Computed values

ordered Sc₀.₅In₀.₅N [#166], Pb atom occupying an In lattice site (Pb_In), biaxially strained by -2% in the (0001) plane ({111} in cubic notation), substituted fraction 1/7 by WC => computed width of the largest electronic gap close to EF 0.799 eV, computed highest occupied to lowest unoccupied eigenvalue gap 0.000 eV
In₂AlP₃ [#119], (100)-oriented surface, 4.1 Å thin film by PW91 => E_vac − E_CBM 3.5 eV
hcp Co [#194], (101̄0)-oriented surface, 6.5 Å thin film by SevenNet-l3i5 (machine-learned potential) => E_surf 2.2 J m⁻²; vs measured: Co (β (HCP), P63/mmc): mean surface energy = 2.1 J/m²
cubic Ag₂O, (111)-oriented surface, 5.4 Å thin film by r2SCAN => average nearest-neighbor distance 2.063 angstrom, distance between the top and bottom atomic planes of the slab 4.170 angstrom, smallest interatomic separation 2.034 angstrom
ordered Bi₂Te₀.₅Se₂.₅ [#160] by PBE+D3(BJ) => average volume per atom 29 Å3/atom
ZrTi₂N₃ [#139], (110)-oriented surface, 4.4 Å thin film by r2SCAN (remark: doubtful: it includes the strain energy of another functional's geometry) => E_surf 1.4 J m⁻²
TaSi2, (0001) film, about 9 Å thick by PBE => N(E) within ~0.2 eV of EF 0.739 states/eV per atom
CoCuSi₂ [#31], (010)-oriented surface, 10.4 Å thin film by PBE => average nearest-neighbor distance 2.311 angstrom, distance between the top and bottom atomic planes of the slab 9.189 angstrom, smallest interatomic separation 2.248 angstrom
HfZrNbN₃ [#44], (010)-oriented surface, 4.5 Å thin film by PBEsol => average nearest-neighbor distance 2.189 angstrom, distance between the top and bottom atomic planes of the slab 2.619 angstrom, smallest interatomic separation 2.121 angstrom
Ir₂NiSi₆ [#12], neutral Ni antisite on the Si site (Ni_Si) (next to 2 Ir, 2 Ni and 6 Si), supercell of 36 atoms by PBEsol => N(E) within ~0.4 eV of EF 0.374 states/eV per atom
Ti₂HfCN₂ [#164], vanadium atom occupying a Ti lattice site, 1 out of 8 by PBE (remark: doubtful: it includes the strain energy of another functional's geometry) => energy of substitution 1.3 eV
NbO₂ [#194], 2D sheet, 2L by PBE+D3(BJ) => average nearest-neighbor distance 2.077 angstrom, thickness between the outermost atoms 7.261 angstrom, average spacing between adjacent layers 4.904 angstrom